First-principles data

(Ga + Ta)-doped rutile TiO2 (8-f.u. cell, Ti sites substituted with 3 Ga and 3 Ta), one quasi-random cell, stress-free, space group Imm2
functional: r²SCAN+rVV10
remark: not checked against measurements
largest deviation of O from its ideal lattice site: 0.04 angstrom

methylated silica glass (SiCOH) with three Si atoms for every two methyl groups (simulation cell Si27C18O45H54), one Ar atom, at the bottleneck of one simulation cell, centered 1.54 Å from the nearest atom of the unperturbed glass, shortest guest–host contact Ar···H 2.60 Å
functional: r²SCAN on r²SCAN+rVV10 geometries
remark: not checked against measurements; the glass is a bond-switching model
overall permeation barrier along the optimal minimum-energy path (MEP) through the glass, referenced to the isolated gas species: 0.46 eV
activation energy for diffusion, from the most stable site to the top of the easiest path through the glass: 0.53 eV

(0001)-oriented wurtzite Al0.67Sc0.33N between shorted (111)-oriented platinum electrodes, 8 cation planes thick, ordered alloy with zigzag chains of the rarer cation, at -1% biaxial strain, fcc Pt strained to fit the film, abrupt single-domain model
functional: TASK on r²SCAN+rVV10 geometries
remark: not checked against measurements
out-of-plane electric field in the film (negative when opposite to the polarization): 2.1 MV/cm

gaseous AuMe(N2), name: (dinitrogen)(methyl)gold
functional: binary-encounter-Bethe (BEB) theory on Hartree-Fock orbitals with an ωB97M-V threshold
remark: not checked against measurements; Hartree-Fock's electronic state may differ from DFT's
Maxwellian electron-impact ionization rate coefficient at Te = 2 eV: 3e-16 m³/s
Maxwellian electron-impact ionization rate coefficient at Te = 3 eV: 2.3e-15 m³/s
Maxwellian electron-impact ionization rate coefficient at Te = 5 eV: 1.5e-14 m³/s
Maxwellian electron-impact ionization rate coefficient at Te = 10 eV: 7.7e-14 m³/s

β-Si3N4(10-10) surface with 4.5 NH2/nm² and 4.5 NH/nm², reaction NH2* + HCOOH → O2CH* + NH3 (surface group's replacement), 1.32 nm² supercell
functional: rev-vdW-DF2//r²SCAN+rVV10
remark: not checked against measurements
pre-reaction adsorption energy, negative when bound: -0.87 eV
reaction energy ΔE, separated reactants → separated products: -0.48 eV
energy of the adsorbed products relative to the separated reactants, before desorption: -0.86 eV
desorption energy of the gas-phase product: 0.38 eV

reaction 23 Mo(s) + Mo(C6H6)2(g) → 12 Mo2C(s) + 6 H2(g)
functional: r²SCAN+rVV10//rev-vdW-DF2
remark: this method missed its lab check, putting depositions too far uphill
reaction energy without zero-point or thermal corrections: -7.42 eV
Gibbs free energy of reaction at 200 °C and 1 bar partial pressure of each gas: -11.78 eV
Gibbs free energy of reaction at 300 °C and 1 bar partial pressure of each gas: -12.36 eV
Gibbs free energy of reaction at 400 °C and 1 bar partial pressure of each gas: -12.97 eV

reaction AlH(CH3)2I* + TiI3* → Ti(CH3)I3* + AlH(CH3)I* on the Al-terminated Al3Ti(110) surface
functional: optB88-vdW//rev-vdW-DF2
remark: the same calculation in rev-vdW-DF2 missed its lab check; a bond is so stretched that an adsorbate may be little more than its pieces
energy barrier measured from the isolated adsorbed reactants: 0.60 eV

α-cristobalite-type SiO2(101) with a surface fluorine concentration of 4.9 × 10¹⁸ atoms m⁻², surface F atom (bonded to Si, and to Hf of the adsorbate; level with the adsorbate-free surface's top heavy atom) beside intact adsorbed HfCl4, at a coverage of 0.61/nm²
functional: r²SCAN ΔSCF on r²SCAN+rVV10 geometries
remark: its lab check passed, but had no case like this
F 1s XPS binding energy referred to the vacuum level of the surface before adsorption and calibrated to a single measured peak: 693.71 eV

dissociative attachment process e + AsO2F → F + AsO2⁻ in the gas phase
functional: r²SCAN-D4//ωB97X-D3(BJ)
remark: not checked against measurements
thermochemical threshold Eth(0 K): 0.46 eV

low-density amorphous InGaZnO4 (4.75 g/cm³), O atom (bonded to 1 In, 1 Ga and 1 Zn; 3.90 Å from the defect) at an O vacancy holding one H (charge +1; as H on metal; the missing O was bonded to 1 In and 2 Ga; nearest metals In at 2.0 Å, Ga at 2.7 Å, Ga at 2.9 Å, Zn at 3.2 Å and Zn at 3.3 Å)
functional: r2SCAN
remark: not checked against measurements; a learned potential made the glass; includes a lasting rearrangement of the glass; without the cell's charged background, about 0.2 eV higher per unit of positive charge; with the core hole its sign may differ
initial-state O 1s core-level binding energy shift relative to the O average in the defect-free film: -0.04 eV
initial-state chemical shift of the O 1s XPS binding energy from the same atom's defect-free value: -0.02 eV

L12 LuAl3, (001) single crystal, transport along [100], fully diffuse surface scattering (p = 0)
functional: r²SCAN + a Boltzmann size-effect model
remark: not checked against measurements; its bulk resistivity comes from a calculation that missed its lab check
electrical resistivity at T = 295 K for a square cross-section interconnect line with 5 nm width: 38.8 μΩ·cm
electrical resistivity at T = 295 K for a square cross-section interconnect line with 10 nm width: 22.6 μΩ·cm
electrical resistivity at T = 295 K for a square cross-section interconnect line with 20 nm width: 14.4 μΩ·cm

Si-Sn bond breaking by HF2⁻(aq) in SiGeSn modeled as a SiH2(OH)-SnH3 cluster, with 3 extra water molecules treated explicitly, 1 mol L⁻¹ etchant, direct pathway involving no adduct
functional: PBE0-D3(BJ)/SMD//B3LYP-D4
remark: this method missed its lab check; the change with temperature is unreliable
log10 of the Eyring rate constant per bond (s⁻¹) at 80 °C and 1 M etchant: 3.0